## AlN, aluminum-site beryllium complexed with aluminum-site beryllium, charge -1, spin 1/2, about Cs symmetry, nucleus: N with 1 Be at 1.77 Å and 2 Al at 1.88 Å, with the most spin
r2SCAN on HSE06 geometries results
quadrupole coupling eQVzz/h of ¹⁴N: 5.61 MHz
net spin on the atom (in its Voronoi cell): 0.750 electrons

## aqueous [Cr(CH3N5)2(OH)2(H2O)2]⁺, octahedral, quartet, ligand bound by 2 ring N, protonated at ring N ×2; ligand, in any protonation state: 5-aminotetrazolate
ωB97M-V/SMD//B3LYP-D4 with no outer waters results
HOMO energy: -9.495 eV
LUMO energy (may be a diffuse state): 0.611 eV
continuum solvation energy: -324.1 kJ/mol
dipole moment (about the center of mass): 14.62 D

## scission of SiH₃CH₃* into CH₃* and SiH₃* on Si-terminated MoSi₂ (112) in its tetragonal form, precovered with 12.1 O atoms per nm², supercell area of 1.24 nm²
rev-vdW-DF2 results
remark: this method missed its lab check on clean surfaces' barriers; the layer has a lower arrangement that the search missed; the surface itself rearranges; may include a further rebuilding of the surface; only an estimate, as no saddle converged; it binds differently on the clean surface
energy of the transition state less that on the clean surface, both relative to the gas: -0.23 eV

## GaN(10-10), with one OH on each top Ga and one H on each top N, after adsorbing 2.0 HCl per nm², reaction HCl(g) → HCl(surface, split or whole), 0.99 nm² cell
rev-vdW-DF2//r2SCAN+rVV10 results
remark: not checked against measurements
mean reaction energy (from zero up to this coverage): -1.10 eV
mean reaction energy (from 1.0 per nm² up to this coverage): -0.76 eV